NbCo4Ga3 (I4/mmm) by mBEEF → density of electronic states g(E) within roughly 0.2 eV on either side of the Fermi level 0.300 states/eV per atom, degree of spin polarisation around E<sub>F</sub> 6.63 %, largest single-site spin moment (m<sub>max</sub>) 0.827 Bohr magnetons